Computed values

| Crystal | Space group | System | Method | Remark | Result |
|---|---|---|---|---|---|
| a-Al$_{2}$O$_{3}$ (7.2 OH/nm²) | - | reaction CoCp(CO)2 → Co(CO)2* + C5H5* (CoCp(CO)2 = dicarbonyl(cyclopentadienyl)cobalt), surface cell area 1.11 nm² | rev-vdW-DF2//r2SCAN+rVV10 | not checked against measurements; one patch of a glass that a learned potential made; other bonds change too; the product is barely a minimum; the slab has a lower form | reaction energy from the separated reactants to the adsorbed products 1.53 eV |
| monoclinic HfO2 | P21/c | interstitial Ta, charge +2, spin 1/2, about C1 symmetry | r2SCAN on HSE06 geometries | - | net spin magnetization summed over all Hf sites 0.23 electrons; net spin magnetization summed over all O sites 0.28 electrons; net spin magnetization summed over all Ta sites 0.49 electrons |
| Hf$_{0.5}$Zr$_{0.5}$O$_{2}$ (polar orthorhombic, Pca2_1) with Y on 6.25% of cation sites and O-site vacancies of which 1.56% of O sites are compensating and 3.12% uncompensated | - | cell relaxed to zero stress, single Hf$_{15}$Zr$_{15}$Y$_{2}$O$_{61}$ SQS, all units switched together through Pbcm, oxygen penetrating the cation planes | r2SCAN+rVV10 | this method missed its lab check; real films switch at far lower fields | intrinsic coercive field for forward switching, from the steepest slope of the energy path 15.3 MV/cm; intrinsic E$_{c}$ from the steepest slope of the path (backward) 14.2 MV/cm |
| amorphous SiO$_{2}$ (4.1 F nm⁻²) | - | etch step (*O)2SiF2 + Cl(g) → (*O)SiClF2 + *O• (Cl• breaking the Si-O back bond, from the Si side; once the site has reacted with 1 HF), reactant-state bonds at one Si centre: r(Si–F) = 1.56/1.57 Å, r(Si–O) = 1.60/1.60 Å, cell area = 1.45 nm² | RPBE//r2SCAN+rVV10 | not checked against measurements; one patch of a glass that a learned potential made; one site of one small amorphous model; the surface is metastable, as it has a lower form; without the halogen atom's spin-orbit coupling | adsorption energy before reaction (negative if bound) 0.24 eV; reaction energy relative to the separated reactants 1.28 eV; E$_{rxn}$ at the lowest-energy site found, separated reactants → product 1.14 eV |
| 5-layer stack of BN in Ab Ca Ab Ca Ab stacking | - | stacking listed bottom to top, anions in uppercase | rev-vdW-DF2 | not checked against measurements | mean electrostatic potential at the atomic positions in layer 2 referenced to that in layer 1 (bottom layer counted first) -102.9 mV; mean electrostatic potential at the atomic positions in layer 3 referenced to that in layer 2 (bottom layer counted first) 131.7 mV; mean electrostatic potential at the atomic positions in layer 4 referenced to that in layer 3 (bottom layer counted first) -131.7 mV; mean electrostatic potential at the atomic positions in layer 5 referenced to that in layer 4 (bottom layer counted first) 102.9 mV |
| Σ5 (210)[001] symmetric tilt grain boundary in rock-salt TiN | - | - | r²SCAN | not checked against measurements | separation work 2.73 J/m² |
| single Mo adatom on Co(1 ML, pseudomorphic)/Rh(111) | - | - | GGA-PBEsol | not checked against measurements; the adatom is metastable, as it's lower once it enters or rearranges the surface; it's partly embedded in the top layer; the added element's arrangement is assumed | hopping barrier along the easiest diffusion direction 0.641 eV; exchange diffusion barrier with a surface atom 0.496 eV |
| the gas-phase dissociative ionization e⁻ + Zn(OH) → Zn + OH⁺ + 2 e⁻ | - | - | CCSD(T)//ωB97X-D3(BJ) | not checked against measurements | thermochemical reaction threshold ΔE(0 K) 14.76 eV |